r2SCAN (relaxing) gives the Cu Σ17(410) GB with O interstitials at both site 1 and site 2 a ΔE_seg per defect of -1.29 eV, a grain boundary energy (GBE) of -0.568 J/m^2 and an excess volume Vex of 0.863 angstrom.